First-principles data

clean Ta(110), ordered monolayer of the phosphonic acid C8H19O3P (R-PO(OH)2 → RPO3* + H2, R = octyl), molecules packed at 4.35 per nm², 1 to a cell by rev-vdW-DF2 (remark: not checked against measurements) => average reaction energy per adsorbate (uncoated surface and gas as reference, negative = favourable) -4.39 eV, monolayer formation energy per unit area from the uncoated surface and the gas (negative if favourable) -19.1 eV/nm², surface work function prior to functionalisation 4.98 eV
GaN(10-10), with one F on each top Ga and one H on each top N, etch step *Ga + *NH + HF(g) + H2O(g) → *Ga-F + *NH-H + H2O(g) (HF splitting its H-F bond over Ga and NH, with H2O as the proton's relay), 0.99 nm² cell by r2SCAN+rVV10 (remark: the product has a lower form) => slab HOMO energy vs. vacuum after reaction, with any gas-phase product removed -8.35 eV, lowest unoccupied eigenvalue of the reacted slab, referenced to the vacuum level, with no gas-phase products present -5.45 eV, dipole moment change Δμ$_z$ per cell (z pointing out of the surface, after minus before the step, any volatile product removed) -0.14 e Å
CF$_2$CCHCCF* dissociating to CCCHCCF$_2$* + F* on Al/Cu-terminated θ-CuAl$_2$(101) by r2SCAN+rVV10//rev-vdW-DF2 (remark: not checked against measurements) => reaction energy at infinite separation of the adsorbed species -1.98 eV
the reaction Ir(cod)(Cp)* + O* → Ir(cyclo[CCH2CH2CHCHCH2CH2CH])(Cp)* + OH* on Ir(211) precovered with 7.7 O per nm², 1.82 nm² cell, cod: 1,5-cyclooctadiene by RPBE//rev-vdW-DF2 (remark: the clean surface was searched harder than the layer; it binds differently on the clean surface; the clean surface's cell may differ in width) => TS energy shift, covered minus clean surface, gas-referenced 0.84 eV
amorphous In-Ga oxide (In:Ga = 2:1), O atom (bonded to 2 In and 1 Ga; 2.65 Å from the defect) at an O vacancy holding one H (charge -1; as H on metal; the missing O was bonded to 2 In and 2 Ga; nearest metals In at 1.6 Å, In at 2.0 Å, Ga at 2.2 Å, Ga at 3.0 Å and Ga at 3.3 Å) by HSE06 on r2SCAN geometries (remark: such values missed their lab check; a learned potential made the glass; it may ionize in a larger cell; metals trap two of the electrons, and in HSE06 such forms are almost never as stable as charge +1; includes a lasting rearrangement of the glass) => ¹⁷O NMR quadrupolar coupling parameter C_Q 3.17 MHz
wurtzite Al$_{0.67}$Sc$_{0.33}$N(0001) thin-film capacitor with its top and bottom Pd(001) electrodes shorted together, sharp-interface monodomain model, 8 cation planes, ordered supercell with zigzag minority-cation chains, Pd (fcc, Fm-3m) strained to the film's in-plane cell by HSE06 band edges on the r2SCAN+rVV10 line-up (remark: this method missed its lab check; the electrode is strained by up to 6.7%; an electrode reconstructed) => n-type SBH (polarization away from the interface) 2.35 eV, n-type Schottky barrier with polarisation pointing towards the interface 1.80 eV, p-type Schottky barrier with polarisation pointing away from the interface 1.69 eV, E$_F$ − E$_V$ at the interface that the polarisation points towards 2.24 eV
cubic Sc$_2$O$_3$, Cu$_{i}$ diffusion, path: the lowest for long-range travel, charge +2 by HSE06 (remark: a rival form or path lies close; not checked against measurements) => migration volume ΔV$_m$ = ∂E$_m$/∂P 2.1 Å3
pristine monoclinic HfO$_2$(001), surface Hf atom (bonded to 6 O, and to N of the adsorbate; 0.6 Å below the adsorbate-free surface's top heavy atom) beside intact adsorbed HfCp(NMe2)3, adsorbed at a surface density of 0.95 × 10¹⁴ per cm² by PBEsol ΔSCF on r2SCAN+rVV10 geometries (remark: its lab check passed, but had no case like this; the surface is metastable, as it has a lower form; partly dissociated, with a bond stretched by over 18%; its calibration, in a metal, may not carry over; a bond of the surface opens; less sure for a transition metal in a compound) => Hf 4f7/2 binding energy (referenced to the vacuum level of the adsorbate-free surface, calibrated to one measured line) 21.57 eV
monoclinic ZrO$_2$, pair made of a substitutional Y impurity at the Zr site and a substitutional Y impurity at the Zr site, charge -1, spin 1/2, about C1 symmetry, nucleus: O with 2 Zr at 2.02 to 2.05 Å and 1 Y at 2.28 Å, 2.81 Å from the atom with the most spin by DD-PBE0 on HSE06 geometries (remark: this charge is never the stable one) => ¹⁷O hyperfine coupling (A$_{xx}$ + A$_{yy}$ + A$_{zz}$)/3 -2.33 MHz, ¹⁷O dipolar hyperfine coupling T (A∥ = a$_{iso}$ + 2T) -4.11 MHz, ¹⁷O quadrupole coupling constant 1.12 MHz, N↑ − N↓ in the atom's Voronoi cell 0.022 electrons
amorphous SiO$_2$ with 2.1 OSiMe3/nm² and 2.1 OH/nm², one impact of a neutral 25 eV Ar atom, normal incidence, aimed 0.1 Å from the highest Si atom, on a line passing 1.55 Å from H 1.8 Å above the top and 1.67 Å from H 1.9 Å above the top, slab at 0 K, depth measured below the host's highest atom, negative above it by r2SCAN molecular dynamics (remark: the total energy wasn't well conserved; one trajectory, not a mean; a learned potential made the glass) => slab KE at t = 1.2 fs 0.00 eV, slab KE at t = 7.1 fs 0.00 eV, slab KE at t = 13 fs 0.05 eV, slab KE at t = 19 fs 0.64 eV, slab KE at t = 26.7 fs 2.97 eV, slab KE at t = 31.1 fs 6.42 eV
theta-TaN (P-6m2), Pt on Ta's site next to a vacancy of Ta, in the lowest form on its migration path by RPBE (remark: not checked against measurements) => lowest principal value of the force dipole tensor (positive when it dilates the crystal) -11.6 eV, P$_2$, elastic dipole tensor eigenvalue with P$_1$ ≤ P$_2$ ≤ P$_3$ (positive for expansion) 3.2 eV, largest principal value of the elastic dipole tensor (positive for lattice expansion) 3.2 eV
lone Ca atom on a free-standing 1H-MoS$_2$ sheet, one layer thick, with Nb substituting for one Mo by rev-vdW-DF2 on r2SCAN+rVV10 geometries (remark: the same calculation in r2SCAN+rVV10 missed its lab check) => −ΔE$_{ads}$ at the most stable site, relative to the free atom 3.10 eV, E$_{TS}$ (through-sheet penetration, free atom = 0) 4.53 eV, relative energy of the deepest site (zero: adatom on pristine sheet) -1.75 eV, transition-state energy for passing through the sheet, relative to an adatom on the pristine sheet 5.89 eV
interstitial H near the interface of SiO$_2$ on the polar faces of Al$_{0.25}$Ga$_{0.75}$N, 2.4 Å into the amorphous SiO2 from interface 1, the metal face, (0001), of Al0.25Ga0.75N against SiO2, bonded to 1 O at charge +1, bonded to 1 Al + 1 Si at charge -1 by TASK (remark: one site in one model; the H stays a proton, with its electrons on the stack's own atoms; its depth differs with its charge; the same calculation in HSE06 missed its lab check) => effective correlation energy U_eff at charge state 0 -2.81 eV
SiHCl3 adsorbed on Co/Si-terminated CoSi(100) precovered with 8.5 Cl per nm², 1.17 nm² cell by RPBE//rev-vdW-DF2 (remark: the same calculation in rev-vdW-DF2 missed its lab check on clean surfaces; the surface itself rearranges) => adsorption energy E$_{ads}$ (negative = bound) 0.21 eV
beta-Ga$_2$O$_3$ (No. 12), pair made of a substitutional Ti impurity at the Ga site and a substitutional Li impurity at the Ga site, charge +2, spin 3/2, on the Ga site with 4 O at a mean 1.84 Å and the Ga site with 6 O at a mean 2.00 Å, about Cs symmetry, nucleus: Ga with 6 O at 1.93 to 2.06 Å, 4.4 Å from the atom with the most spin, mean of 2 alike by HSE06 (remark: the ground state is unsure; the sign means little, as η is near 1) => nuclear quadrupole coupling constant (NQCC) of gallium-69 10.7 MHz, EFG asymmetry parameter η 0.93
hydroxylated wurtzite ZnO(0001) surface with 5.6 OH per nm² in bridge sites, surface Zn atom (bonded to 3 O, and to N of the adsorbate; 1.1 Å below the adsorbate-free surface's top heavy atom; one of 2 alike) beside intact adsorbed Hf(NMe2)4, adsorbed at a surface density of 0.92 × 10¹⁴ per cm² by HSE06 ΔSCF on r2SCAN+rVV10 geometries (remark: its lab check passed, but had no case like this; the slab has an unscreened polarization field; the slab's own field lowers the top's lines by roughly 0.2 eV against the substrate's; a bond of the surface opens) => ΔBE(Zn 2p3/2) vs. the substrate peak 0.11 eV
reaction SiHCl3* → SiHCl2* + Cl* on Si-terminated PtSi(011) (axes b < a < c) precovered with 3.8 PF3 per nm², A = 1.58 nm² by RPBE//rev-vdW-DF2 (remark: the layer has a lower arrangement that the search missed; the barrier may be too high, as the path starts above the reactants' lowest state; the layer rearranges into a higher form than its reference, and a lower one may exist; the saddle is mainly another motion than the bond's breaking; the clean surface's value is doubtful) => TS energy shift, covered minus clean surface, gas-referenced 0.89 eV
a-InGaO (In:Ga = 1:5), O atom (bonded to 3 Ga; 3.94 Å from the defect) at interstitial H (charge -1; as H on metal; nearest metals Ga at 1.6 Å, Ga at 2.9 Å, In at 3.4 Å, In at 3.4 Å and Ga at 3.5 Å) by r2SCAN (remark: not checked against measurements; a learned potential made the glass; usually not the lowest form at this charge; without the cell's charged background, about 0.2 eV higher per unit of positive charge; with the core hole its sign may differ) => initial-state ΔBE(O 1s) vs. the O mean in the defect-free film 0.24 eV, initial-state ΔBE(O 1s) vs. the same atom without the defect 0.07 eV
amorphous In-Ga-Zn oxide (In:Ga:Zn = 3:2:1), O atom (bonded to 3 In and 1 Ga; 3.96 Å from the defect) at an O vacancy (charge +2; the missing O was bonded to 3 In and 1 Zn; nearest metals In at 2.3 Å, In at 2.3 Å, Zn at 2.5 Å, In at 2.5 Å and Ga at 3.4 Å) by r2SCAN (remark: such values missed their lab check; a learned potential made the glass; includes a lasting rearrangement of the glass) => ¹⁷O NMR quadrupolar coupling parameter C_Q -2.83 MHz, EFG asymmetry parameter η 0.52
2H-AlN, pair made of a substitutional Y impurity at the Al site and a substitutional Si impurity at the Al site, charge 0, spin 1/2, about C1 symmetry, nucleus: Al with 4 N at 1.88 to 1.90 Å, 5.28 Å from the atom with the most spin by DD-PBE0 on HSE06 geometries => aluminum-27 nuclear quadrupole coupling eQV_zz/h 2.15 MHz, N↑ − N↓ in the atom's Voronoi cell 0.007 electrons
bare MgO (100) substrate, F atom (in C4F5; bonded to C; F-C 1.31 Å; one of 2 alike) of reacted hexafluorobutadiene (split into C4F5 (on Mg and O) and F (on Mg)), adsorbed at a surface density of 0.71 × 10¹⁴ per cm² by r2SCAN ΔSCF on r2SCAN+rVV10 geometries (remark: its lab check passed, but had no case like this; other products may be lower) => F 1s binding energy (referenced to the vacuum level of the adsorbate-free surface, calibrated to one measured line) 693.19 eV
outward H diffusion at TaSi$_2$(10$\bar{1}$2) (Si-terminated), 1.0 H atoms/nm², from the lowest-energy site at a depth of 2.15–4.3 Å to the lowest-energy site within 2.15 Å below the surface by RPBE on rescaled rev-vdW-DF2 geometries (remark: not checked against measurements; not the effective barrier, as the route passes a lower minimum that would trap the atom) => transition-state energy relative to the initial state, excluding zero-point energy 0.38 eV
bare TiN (100) substrate, surface N atom (bonded to 5 Ti, and to C of the adsorbate; level with the adsorbate-free surface's top heavy atom) beside intact adsorbed CF2, adsorbed at a surface density of 0.86 × 10¹⁴ per cm² by RPBE ΔSCF on r2SCAN+rVV10 geometries (remark: its lab check passed, but had no case like this) => N 1s core-level binding energy relative to E$_F$ (calibrated against one experimental peak) 397.85 eV, ΔBE(N 1s) vs. the substrate peak 0.63 eV
W replacing Si near the interface of a SiO$_2$ overlayer on Si$_3$N$_4$, interface 2, depth 1.2 Å into a-SiO$_2$, CN(N) = 1, CN(O) = 3 by HISS (remark: one site in one model; shallow levels aren't counted; includes a wider rearrangement of the stack) => stable charge state at the VBM of amorphous Si$_3$N$_4$ 1 e, q(E$_F$ = E$_{CBM}$), a-Si$_3$N$_4$ -2 e